{"formula": "reaction Ir(EtCp)(CO)2* → Ir(EtCp)(CO)* + CO* on Ir(111) precovered with 5.6 NH per nm²", "case": "1.61 nm² cell", "xc": "harmonic transition-state theory on RPBE//rev-vdW-DF2", "remark": "the layer rearranges into a higher form than its reference, and a lower one may exist; an adsorbate's ring lies on the surface, and has nearly left its metal; the layer has a lower arrangement that the search missed; the barrier may be too high, as the path starts above the reactants' lowest state; the search may have missed a lower arrangement of the layer; may be too fast, as any rise to the separated fragments isn't counted", "log10 of the forward rate constant in s⁻¹ (200 °C)": 4.6, "log10 of the forward rate constant in s⁻¹ (300 °C)": 6.1, "log10 of the forward rate constant in s⁻¹ (400 °C)": 7.2}
{"formula": "the reaction Al(CH3CH(CH2)CH3)(CH3O)* → Al(CH3CH(CH2)CH3)* + CH3O* on Al-terminated D023-ZrAl3(110)", "xc": "harmonic transition-state theory on r2SCAN+rVV10//rev-vdW-DF2", "remark": "the same calculation in rev-vdW-DF2 missed its lab check on barriers", "log10 of the forward rate constant in s⁻¹ (200 °C)": 5.6, "log10 of the forward rate constant in s⁻¹ (300 °C)": 6.7, "log10 of the forward rate constant in s⁻¹ (400 °C)": 7.6, "log10 of the backward rate constant in s⁻¹ (300 °C, per site at unit coverages)": 8.4}
{"formula": "the reaction Rh(MeCp)(chd)* + O* → Rh(cyclo[C(CH2)CHCHCHCH])(chd)* + OH* on Rh(111) precovered with 7.6 O per nm²", "case": "1.57 nm² cell, chd: 1,3-cyclohexadiene", "xc": "harmonic transition-state theory on RPBE//rev-vdW-DF2", "remark": "includes a transfer of charge that depends on the cell, and is probably overstated; the layer has a lower arrangement that the search missed; the layer rearranges into a higher form than its reference, and a lower one may exist; the search may have missed a lower arrangement of the layer; may be too fast, as any rise to the separated fragments isn't counted", "log10 of the forward rate constant in s⁻¹ (200 °C, per site at unit coverages)": -3.6, "log10 of the forward rate constant in s⁻¹ (300 °C, per site at unit coverages)": -0.8, "log10 of the forward rate constant in s⁻¹ (400 °C, per site at unit coverages)": 1.1}
{"formula": "reaction NH3* → NH2* + H* on Ru(0001) precovered with 1.3 COD per nm²", "case": "1.59 nm² cell, cod: 1,5-cyclooctadiene", "xc": "harmonic transition-state theory on r2SCAN+rVV10//rev-vdW-DF2", "remark": "the same calculation in rev-vdW-DF2 missed its lab check on clean surfaces' barriers", "log10 of the forward rate constant in s⁻¹ (200 °C)": 1.4, "log10 of the forward rate constant in s⁻¹ (300 °C)": 3.4, "log10 of the forward rate constant in s⁻¹ (400 °C)": 4.8, "log10 of the backward rate constant in s⁻¹ (300 °C, per site at unit coverages)": 0.5}
{"formula": "elementary step SiHI2* → SiHI* + I* at the Co/Si-terminated (110) surface of CoSi2", "xc": "harmonic transition-state theory on rev-vdW-DF2", "remark": "this method missed its lab check on barriers", "log10 of the forward rate constant in s⁻¹ (200 °C)": 11.9, "log10 of the forward rate constant in s⁻¹ (300 °C)": 12.0, "log10 of the forward rate constant in s⁻¹ (400 °C)": 12.1, "log10 of the backward rate constant in s⁻¹ (300 °C, per site at unit coverages)": 9.7}
{"formula": "elementary step CHCHCHCHC* → CHCCHCHC* + H* on the Al/Cu-terminated η2-CuAl(001) surface, with cell axes ordered b < c < a", "xc": "harmonic transition-state theory on RPBE//rev-vdW-DF2", "log10 of the forward rate constant in s⁻¹ (200 °C)": -1.8, "log10 of the forward rate constant in s⁻¹ (300 °C)": 0.8, "log10 of the forward rate constant in s⁻¹ (400 °C)": 2.6, "log10 of the backward rate constant in s⁻¹ (300 °C, per site at unit coverages)": 4.2}
{"formula": "the reaction CH3CH2I* → CH3CHI* + H* on Mo(110) precovered with 1.8 CH2CHCHCH2 per nm²", "case": "1.12 nm² cell", "xc": "harmonic transition-state theory on RPBE//rev-vdW-DF2", "remark": "the layer has a lower arrangement that the search missed; only an estimate, as no saddle converged; may be too fast, as any rise to the separated fragments isn't counted; a reactant or product has no intact minimum; further bonds break past the saddle", "log10 of the forward rate constant in s⁻¹ (200 °C)": 8.4, "log10 of the forward rate constant in s⁻¹ (300 °C)": 9.1, "log10 of the forward rate constant in s⁻¹ (400 °C)": 9.7}
{"formula": "reaction Ni(iPr-amd)* + H* → Ni* + HiPr-amd* on Ni/Si-terminated NiSi(010) (axes b < a < c)", "case": "HiPr-amd: N,N'-diisopropylacetamidine, iPr-amd: N,N'-diisopropylacetamidinate", "xc": "harmonic transition-state theory on rev-vdW-DF2", "remark": "this method missed its lab check on barriers", "log10 of the forward rate constant in s⁻¹ (200 °C, per site at unit coverages)": -1.5, "log10 of the forward rate constant in s⁻¹ (300 °C, per site at unit coverages)": 1.1, "log10 of the forward rate constant in s⁻¹ (400 °C, per site at unit coverages)": 2.9, "log10 of the backward rate constant in s⁻¹ (300 °C, per site at unit coverages)": 5.5}
{"formula": "reaction Al(CH3CH(CH2)CH3)3* → Al(CH3CH(CH2)CH3)2* + CH3CH(CH2)CH3* on Al/Ni-terminated NiAl(110) precovered with 1.8 acac per nm²", "case": "1.64 nm² cell, acac: acetylacetonate", "xc": "harmonic transition-state theory on optB88-vdW//rev-vdW-DF2", "remark": "the same calculation in rev-vdW-DF2 missed its lab check on clean surfaces' barriers; may be too fast, as any rise to the separated fragments isn't counted", "log10 of the forward rate constant in s⁻¹ (200 °C)": 10.2, "log10 of the forward rate constant in s⁻¹ (300 °C)": 10.7, "log10 of the forward rate constant in s⁻¹ (400 °C)": 11.0, "log10 of the reaction probability per collision from the gas (300 °C, if the layer doesn't block it)": 0.0}
{"formula": "the reaction Hf(CH3O)(MeCp)2* → Hf(CH3O)(MeCp)* + (MeCp)* on Si-terminated HfSi(210) (axes b < c < a)", "xc": "harmonic transition-state theory on RPBE//rev-vdW-DF2", "remark": "DFT didn't follow the whole path", "log10 of the forward rate constant in s⁻¹ (200 °C)": 6.0, "log10 of the forward rate constant in s⁻¹ (300 °C)": 7.3, "log10 of the forward rate constant in s⁻¹ (400 °C)": 8.2, "log10 of the backward rate constant in s⁻¹ (300 °C, per site at unit coverages)": 2.0}
{"formula": "SiH3N(CH3)2* → SiH2N(CH3)2* + H* elementary reaction on Si-terminated PtSi ((011) facet, axes b < a < c) with an F precoverage of 5.1 per nm²", "case": "1.58 nm² cell", "xc": "harmonic transition-state theory on r2SCAN+rVV10//rev-vdW-DF2", "remark": "the same calculation in rev-vdW-DF2 missed its lab check on clean surfaces' barriers; the surface itself rearranges; the layer rearranges into a higher form than its reference, and a lower one may exist; DFT didn't follow the whole path; may be too fast, as any rise to the separated fragments isn't counted", "log10 of the forward rate constant in s⁻¹ (200 °C)": 7.0, "log10 of the forward rate constant in s⁻¹ (300 °C)": 7.9, "log10 of the forward rate constant in s⁻¹ (400 °C)": 8.4}
{"formula": "surface reaction cyclo[CH(SiI2)CHCHCHCH]* -> cyclo[CH(SiI)CHCHCHCH]* + I* on the (131) face of C54 TiSi2, Si/Ti-terminated, in the a < b < c setting", "xc": "harmonic transition-state theory on optB88-vdW//rev-vdW-DF2", "remark": "the same calculation in rev-vdW-DF2 missed its lab check on barriers", "log10 of the forward rate constant in s⁻¹ (200 °C)": 9.5, "log10 of the forward rate constant in s⁻¹ (300 °C)": 9.9, "log10 of the forward rate constant in s⁻¹ (400 °C)": 10.3, "log10 of the backward rate constant in s⁻¹ (300 °C, per site at unit coverages)": 4.4}
{"formula": "the reaction H2O* + O* → 2 OH* on Al/Ru-terminated RuAl(110)", "xc": "harmonic transition-state theory on rev-vdW-DF2", "remark": "this method missed its lab check on barriers", "log10 of the forward rate constant in s⁻¹ (200 °C, per site at unit coverages)": 9.6, "log10 of the forward rate constant in s⁻¹ (300 °C, per site at unit coverages)": 9.9, "log10 of the forward rate constant in s⁻¹ (400 °C, per site at unit coverages)": 10.2, "log10 of the backward rate constant in s⁻¹ (300 °C, per site at unit coverages)": 7.6}
{"formula": "Al(CH3)2Cl* → Al(CH3)Cl* + CH3* step on a mixed Al/Rh-terminated RhAl(110) slab carrying 3.0 co-adsorbed PF3 per nm²", "case": "1.01 nm² cell", "xc": "harmonic transition-state theory on r2SCAN+rVV10//rev-vdW-DF2", "remark": "the same calculation in rev-vdW-DF2 missed its lab check on clean surfaces' barriers; may be too fast, as any rise to the separated fragments isn't counted", "log10 of the forward rate constant in s⁻¹ (200 °C)": 12.7, "log10 of the forward rate constant in s⁻¹ (300 °C)": 12.7, "log10 of the forward rate constant in s⁻¹ (400 °C)": 12.7, "log10 of the reaction probability per collision from the gas (300 °C, if the layer doesn't block it)": 0.0}
{"formula": "reaction Hf(MeCp)(NH)* + H* → Hf(NH)* + MeCpH* on Hf/N-terminated HfN(100)", "case": "MeCpH: 1-methylcyclopentadiene", "xc": "harmonic transition-state theory on optB88-vdW//rev-vdW-DF2", "remark": "the same calculation in rev-vdW-DF2 missed its lab check on barriers; the saddle is only one stage's, and another may be higher; a lower path, on which other bonds change too, may exist; DFT didn't follow the whole path", "log10 of the forward rate constant in s⁻¹ (200 °C, per site at unit coverages)": -12.0, "log10 of the forward rate constant in s⁻¹ (300 °C, per site at unit coverages)": -7.9, "log10 of the forward rate constant in s⁻¹ (400 °C, per site at unit coverages)": -4.9, "log10 of the backward rate constant in s⁻¹ (300 °C, per site at unit coverages)": 7.7}
{"formula": "Al(CH3)F* dissociation to AlF* + CH3* on Ni2Al3(10-11)-Al", "xc": "harmonic transition-state theory on r2SCAN+rVV10//rev-vdW-DF2", "remark": "the same calculation in rev-vdW-DF2 missed its lab check on barriers; the barrier may be too low, as DFT didn't follow the whole path", "log10 of the forward rate constant in s⁻¹ (200 °C)": 7.3, "log10 of the forward rate constant in s⁻¹ (300 °C)": 8.3, "log10 of the forward rate constant in s⁻¹ (400 °C)": 9.0, "log10 of the backward rate constant in s⁻¹ (300 °C, per site at unit coverages)": 6.4}
{"formula": "reaction Cu(dmap)2* → Cu(CH3N(CH3)CH2CH(CH2)O)(dmap)* + H* on Al-terminated θ-CuAl2(001)", "case": "dmap: 1-dimethylamino-2-propoxide", "xc": "harmonic transition-state theory on rev-vdW-DF2", "remark": "this method missed its lab check on barriers; a bond is so stretched that an adsorbate may be little more than its pieces", "log10 of the forward rate constant in s⁻¹ (200 °C)": -4.5, "log10 of the forward rate constant in s⁻¹ (300 °C)": -1.4, "log10 of the forward rate constant in s⁻¹ (400 °C)": 0.8}
{"formula": "surface reaction CH3OH(ads) + Br(ads) → CH3O(ads) + HBr(ads) on W(110)", "xc": "harmonic transition-state theory on rev-vdW-DF2", "remark": "this method missed its lab check on barriers", "log10 of the forward rate constant in s⁻¹ (200 °C, per site at unit coverages)": -0.1, "log10 of the forward rate constant in s⁻¹ (300 °C, per site at unit coverages)": 2.0, "log10 of the forward rate constant in s⁻¹ (400 °C, per site at unit coverages)": 3.6, "log10 of the backward rate constant in s⁻¹ (300 °C, per site at unit coverages)": 9.7}
{"formula": "reaction CoCp(CO)2* → Co(CO)2* + (Cp)* on Co/Si-terminated CoSi(100) precovered with 14.1 Si per nm²", "case": "1.56 nm² cell", "xc": "harmonic transition-state theory on RPBE//rev-vdW-DF2", "remark": "the surface itself rearranges; the barrier may be too high, as the path starts above the reactants' lowest state; DFT didn't follow the whole path; may be too fast, as any rise to the separated fragments isn't counted; the reactant is unbound in this method, so this means little", "log10 of the forward rate constant in s⁻¹ (200 °C)": 12.3, "log10 of the forward rate constant in s⁻¹ (300 °C)": 12.5, "log10 of the forward rate constant in s⁻¹ (400 °C)": 12.7}
{"formula": "the reaction Al(N(CH3)3)* → Al* + N(CH3)3* on Pt(111)", "xc": "harmonic transition-state theory on optB88-vdW//rev-vdW-DF2", "remark": "the same calculation in rev-vdW-DF2 missed its lab check on barriers", "log10 of the forward rate constant in s⁻¹ (200 °C)": -1.2, "log10 of the forward rate constant in s⁻¹ (300 °C)": 1.4, "log10 of the forward rate constant in s⁻¹ (400 °C)": 3.1, "log10 of the backward rate constant in s⁻¹ (300 °C, per site at unit coverages)": 7.1}